DFT results

Compound, System, Method, Density of states within about 0.4 eV of the Fermi level [states/eV per atom]
epsilon-Au3In, "Sn_In, 12.5% Sn-doped", r²SCAN, 0.278